Calculated properties

single gas-phase pair of neutral Fe and Nb atoms, lowest-lying electronic state obtained by scalar-relativistic r2SCAN -> HOMO eigenvalue at an interatomic distance of 0.6 Å -2.91 eV, HOMO eigenvalue at an interatomic distance of 0.7 Å -3.05 eV, HOMO eigenvalue at an interatomic distance of 0.8 Å -3.00 eV, HOMO eigenvalue at an interatomic distance of 0.9 Å -3.13 eV, HOMO eigenvalue at an interatomic distance of 1 Å -3.26 eV, HOMO eigenvalue at an interatomic distance of 1.1 Å -3.32 eV
an N vacancy near the interface of Si4O5N2 on Si(001), 3.4 Å into the amorphous Si4O5N2 from interface 1, at a site bonded to 3 Si, Fermi level at the VBM of Si, against N2 molecules by r2SCAN (remark: one site in one model; not checked against measurements) -> formation energy of the defect with charge q = 0 3.53 eV, formation energy of the defect with charge q = -1 4.28 eV
hydroxylated (-111) face of monoclinic-phase HfO2 bearing 2.3 terminal and 2.3 bridging OH groups per square nanometer, C atom (bonded to H, O and C) of intact adsorbed benzaldehyde, coverage 0.76 × 10¹⁴ cm⁻² by r2SCAN ΔSCF on r2SCAN+rVV10 geometries (remark: not checked against measurements) -> initial-state part of the C 1s shift (relative to C bonded to H, O and C in gaseous benzaldehyde) 1.69 eV
HfZrO4 [Pc], hafnium–oxygen divacancy (V_{Hf}–V_{O}), ordered phase of the alloy, minimum-energy defect configuration at each q by r2SCAN (remark: the supercell may bias an open shell's anisotropy; not checked against measurements) -> dΔE_f/dε for (001) in-plane biaxial strain (positive in tension), q = -3, εF = 0 at the VBM -52 meV/%, rate of change of formation energy with axial tensile strain, stress applied along [100] only, charge -3, electron chemical potential at the valence band maximum 43 meV/%
reaction Mo(CH2CHCH2)Cp(CO)2* + H* → Mo(CH2CHCH2)(CO)2* + CpH* on Mo(110) by harmonic transition-state theory on RPBE//rev-vdW-DF2 (remark: only an estimate, as no saddle converged) -> log10(kf/s⁻¹) at 200 °C, per site at unit coverages -16.6, log10(kf/s⁻¹) at 300 °C, per site at unit coverages -11.2, log10(kf/s⁻¹) at 400 °C, per site at unit coverages -7.4, log10 of the reverse reaction rate per site in s⁻¹ at unit coverages and 300 °C -9.0
HN(CH3)2 adsorbed on Mo/Si-terminated tetragonal MoSi2(110) by rev-vdW-DF2 (remark: this method missed its lab check) -> adsorption energy (negative values indicate binding) -1.37 eV, ΔE_form with CH4, NH3 and H2 gases as the energy reference 0.52 eV
Si–O bond scission in aqueous Si(OH)F2-OSiH3, a molecular model of SiO2, by H2O with the aid of NH3, 3 additional explicit waters, etchant concentration 1 mol/L, associative mechanism, alternative to the lowest-energy path located by LC-ωPBE-D3(BJ)/SMD//B3LYP-D4 (remark: this method missed its lab check) -> activation free energy at 25 °C (largest rise from the reactants or any earlier minimum) 64.8 kJ/mol
single gas-phase pair of neutral He and Kr atoms, lowest-energy electronic solution found, vs. two non-interacting atoms by scalar-relativistic r2SCAN (remark: this method missed its lab check on noble gases' repulsion below 80 eV) -> pair interaction energy at an interatomic distance of 0.07 Å 8678.7 eV, pair interaction energy at an interatomic distance of 0.1 Å 5088.2 eV, pair interaction energy at an interatomic distance of 0.125 Å 3543.2 eV, pair interaction energy at an interatomic distance of 0.15 Å 2574.1 eV, pair interaction energy at an interatomic distance of 0.2 Å 1477.8 eV, pair interaction energy at an interatomic distance of 0.25 Å 928.6 eV